Computed values

| crystal | space group | case | method | result | measured |
|---|---|---|---|---|---|
| AlAs | - | - | G0W0 with spin-orbit coupling | calculated band gap 2.35 eV | band gap = 2.15 eV (zincblende, 300 K, indirect) |
| orthorhombic SnAlAgS$_4$ | Imma, No. 74 | - | r2SCANh | calculated least direct gap 1.50 eV; density 4.41 g/cm³; energy above competing phases 20 meV/atom | - |
| triclinic V$_4$SnO$_{12}$ | P$\bar{1}$, No. 2 | (121)-oriented surface | r2SCAN+rVV10 | surface energy 0.74 J/m2 | - |
| triclinic La$_2$Si$_3$O$_9$ | P$\bar{1}$, No. 2 | element: O | BSE on r2SCAN | depth of the O K edge's first peak under the conduction band by the Bethe-Salpeter equation 2.5 eV; linear dichroism of the O K edge 1.62 Mb | - |
| LaGa2Al2 | I4/mmm | (103) surface | r²SCAN | surface energy 0.82 J/m2 | - |
| antiperovskite CuMn$_3$N | Pm$\bar{3}$m, No. 221 | (100)-oriented surface | r²SCAN | surface energy 1.56 J/m2 | - |
| rhombohedral Re$_2$Cs$_2$S$_5$ | R$\bar{3}$c, No. 167 | - | r2SCAN+rVV10 with the gap of HSE06, with independent particles | film's extinction coefficient k at 193 nm 1.09; film's refractive index n at 193 nm 2.02 | - |
| orthorhombic Zn$_2$BaO$_3$ | Immm, No. 71 | - | r²SCAN | energy of formation -2.00 eV/atom | - |
| orthorhombic GaInS$_3$ | Cmc2$_1$, No. 36 | - | r2SCAN+rVV10 | volume 22.3 Å³/atom | - |
| orthorhombic In$_5$Au$_3$La$_2$ | Cmc2$_1$, No. 36 | (010)-oriented surface | r²SCAN | work function 4.22 eV | - |
| tetragonal TcYSi | P4/nmm, No. 129 | - | r²SCAN | density 6.20 g/cm³; energy above competing phases 72 meV/atom; cohesive energy 5.64 eV/atom; states at Fermi level 0.75 per eV per atom | - |
| monoclinic Cd$_3$O$_2$S | Cc, No. 9 | - | r²SCAN | lattice thermal conductivity along c at 300 K by the Boltzmann equation in r2SCAN 4.02 W/(m K) | - |
| NaBaB12 | Fm-3m | - | r²SCAN | energy of formation -0.29 eV/atom | - |
| monoclinic Ag$_2$SiS$_3$ | P2$_1$/c, No. 14 | - | r²SCAN | volume 21.5 Å³/atom | - |
| monoclinic CrP$_2$O$_7$ | P2$_1$, No. 4 | - | r²SCAN | volume 12.3 Å³/atom | - |
| cubic ordered In$_{0.75}$Al$_{0.25}$P | P$\bar{4}$3m, No. 215 | - | G0W0@r2SCAN (with r2SCAN's spin-orbit coupling added) | calculated least direct gap by G0W0 with spin-orbit coupling 2.15 eV; calculated excess of the least direct gap over the band gap by G0W0 with spin-orbit coupling 0.00 eV | - |